harmonic transition-state theory on optB88-vdW//rev-vdW-DF2 gives the reaction MoH2Cp2* → MoH2(cyclo[CCHCHCHCH])(Cp)* + H* on Mo(110) (remark: the same calculation in rev-vdW-DF2 missed its lab check on barriers; it probably has a faster way to split) a log₁₀ of the surface reaction probability per collision from the gas phase at 300 °C of 0.0.

harmonic transition-state theory on r²SCAN+rVV10//rev-vdW-DF2 gives the reaction Ir(MeCp)(chd)* → Ir(cyclo[C(CH2)CHCHCHCH])(chd)* + H* on Ir(211) precovered with 1.6 (MeCp) per nm² (1.82 nm² cell, chd: 1,3-cyclohexadiene) (remark: the same calculation in rev-vdW-DF2 missed its lab check on clean surfaces' barriers; may be too fast, as any rise to the separated fragments isn't counted) a log10(reaction probability per collision from the gas) at 300 °C, site blocking by the layer ignored of 0.0.

harmonic transition-state theory on rev-vdW-DF2 predicts that the reaction chd* → cyclo[CH2CHCHCHCHCH]* + H* on Ru(0001) precovered with 1.3 dmbd per nm² (1.59 nm² cell, chd: 1,3-cyclohexadiene, dmbd: 2,3-dimethylbutadiene) (remark: this method missed its lab check on clean surfaces' barriers; any barrier to entering the layer is left out; may be too fast, as any rise to the separated fragments isn't counted) has a log10(reaction probability per collision from the gas) at 300 °C, site blocking by the layer ignored of 0.0.

harmonic transition-state theory on optB88-vdW//rev-vdW-DF2 gives the reaction chd* → cyclo[CH2CHCHCHCHCH]* + H* on Rh(111) precovered with 1.9 (Cp) per nm² (1.57 nm² cell, chd: 1,3-cyclohexadiene) (remark: the same calculation in rev-vdW-DF2 missed its lab check on clean surfaces' barriers; any barrier to entering the layer is left out; may be too fast, as any rise to the separated fragments isn't counted) a log10(reaction probability per collision from the gas) at 300 °C, site blocking by the layer ignored of 0.0.

harmonic transition-state theory on optB88-vdW//rev-vdW-DF2 gives the reaction MoH2Cp2* → MoH2(Cp)* + (Cp)* on Si-terminated tetragonal MoSi2(112) precovered with 19.4 Mo per nm² (periodic surface cell of 1.65 square nanometres) (remark: the same calculation in rev-vdW-DF2 missed its lab check on clean surfaces' barriers; the surface itself rearranges; may be too fast, as any rise to the separated fragments isn't counted; DFT didn't follow the whole path) a log₁₀ of the surface reaction probability per collision from the gas phase at 300 °C of 0.0.